Mg3In4Bi5 in C2/m, no. 12 by r2SCAN+rVV10 => interband contribution to ε2 at 3 eV 15, interband contribution to ε2 at 5 eV 4.2
Cr3MnAs4 in P2/m, no. 10 by r2SCAN meta-GGA => cell volume per atom 17.2 A^3/atom
Mn3FeN in Cmmm, no. 65 by r2SCAN meta-GGA => 3d orbital population per Mn atom (occupied states) 5.6, occupied Mn 3d band centre relative to EF -2.76 eV, 3d orbital population per Fe atom (occupied states) 6.7, occupied Fe 3d band centre relative to EF -2.71 eV, 2p orbital population per N atom (occupied states) 4.4, occupied N 2p band centre relative to EF -6.07 eV
Ra2NiF6 in I4/mmm, no. 139 by r2SCAN+U => effective hole mass parallel to the ab plane 12 m₀
Cd2PtO4 in Pbam, no. 55 by r2SCAN shifted to the HSE06 gap => calculated excess of the optical onset over the energy gap 1.24 eV, direct absorption onset at α = 10 μm⁻¹ 3.65 eV, α at 589 nm (direct transitions only) 0.00 per μm, ideal solar cell efficiency η (thickness L = 0.5 μm, direct absorption) 2.9 %
K2Tl3NpS6 in C2/m, no. 12 by r2SCAN shifted to the HSE06 gap with spin–orbit coupling => refractive index for 589 nm light polarised at an angle of 6° to the a-axis 2.92, b-axis refractive index at 589 nm 2.96, refractive index approximately perpendicular to (001) at a wavelength of 589 nm 3.35
ScHf3Ru4 in Pmmm, no. 47 by r2SCAN meta-GGA => (ρλ)_max (worst transport axis) 21.3 ×10⁻¹⁶ Ω m²
Sr2EuSbO6 in R-3, no. 148 by r2SCAN meta-GGA => Eu spin moment magnitude (with SOC) 5.89 Bohr magnetons, total spin magnetic moment with spin-orbit coupling 5.98 μB per formula unit
NbV2Co9 in P4/mmm, no. 123 by r2SCAN meta-GGA => formation energy from the elements -0.03 eV per atom
RuAgZn in P4/nmm, no. 129 by r2SCAN meta-GGA (remark: metallic, and in good metals electrons carry most of the heat) => bulk-to-shear modulus ratio 2.21, speed of sound (longitudinal) 4.79 km s⁻¹, speed of sound (transverse waves) 2.55 km s⁻¹, average sound velocity 2.85 km s⁻¹, TD 345 K, theoretical minimum κL 0.91 W/(m·K)
CoNi2B in Cmcm by r2SCAN meta-GGA => formation energy from the elements -0.14 eV per atom
MgZn2Fe3O8 in R-3m, no. 166 by HSE06 hybrid DFT => size of the largest magnetic moment inside any iron atomic sphere 3.91 Bohr magnetons, size of the largest magnetic moment inside any oxygen atomic sphere 0.26 Bohr magnetons
KFe(NO3)(PO4) in P-1, no. 2 by r2SCAN+U shifted to the HSE06 gap => refractive index n (λ → ∞) 1.69, electronic part of the relative permittivity (εel) 2.84, refractive index at 589 nm 1.72, long-wavelength birefringence 0.119, 589 nm birefringence 0.124, νd 24
BaSrMnS3 in Pnma, no. 62 by r2SCAN+rVV10 => bulk modulus 48 GPa
C7H9BrClNO4 in P-1, no. 2 by r2SCAN+rVV10 => 2p orbital population per N atom (occupied states) 3.9, nitrogen 2p band centre (filled states only, valence band top at zero) -7.89 eV, 4p orbital population per Br atom (occupied states) 5.0, bromine 4p band centre (filled states only, valence band top at zero) -2.03 eV, 3p orbital population per Cl atom (occupied states) 1.4, chlorine 3p band centre (filled states only, valence band top at zero) -8.19 eV
Y5Mg4Au in P4/mmm by r2SCAN meta-GGA => Fermi-level DOS including spin-orbit effects 0.76 per eV per atom
TaMo3 in Cmmm, no. 65 by r2SCAN meta-GGA => interband contribution to ε2 at 3 eV 22, interband contribution to ε2 at 5 eV 19
Rb2LiAlSb2 in Ibam by r2SCAN+rVV10 => mean Rb Bader volume 31.2 Å3, mean Li Bader volume 4.3 Å3, mean Al Bader volume 10.9 Å3, mean Sb Bader volume 56.4 Å3
Y2Pd5Pt5 in Pmmm, no. 47 by r2SCAN meta-GGA => ⟨q_Bader⟩(Y) 1.95 e, ⟨q_Bader⟩(Pd) -0.29 e, ⟨q_Bader⟩(Pt) -0.49 e
cesium hexanitrocobaltate(III) (Cs3Co(NO2)6) in Fm-3, no. 202 by r2SCAN+U => mean Cs Bader volume 35.7 Å3, mean Co Bader volume 7.9 Å3, mean N Bader volume 6.9 Å3, mean O Bader volume 16.4 Å3
La2RhZn3 in Pmm2, no. 25 by r2SCAN meta-GGA => D(EF) 0.73 per eV per atom
BaSnB12 in Fm-3m by r2SCAN meta-GGA => electron effective mass 0.30 m₀
Sr2RhPtN in P4/mmm by HSE06 hybrid DFT => size of the largest magnetic moment inside any rhodium atomic sphere 0.59 Bohr magnetons
Rh5Zn4Al in P4/mmm, no. 123 by r2SCAN meta-GGA => ⟨q_Bader⟩(Rh) -0.79 e, ⟨q_Bader⟩(Zn) 0.46 e, ⟨q_Bader⟩(Al) 2.09 e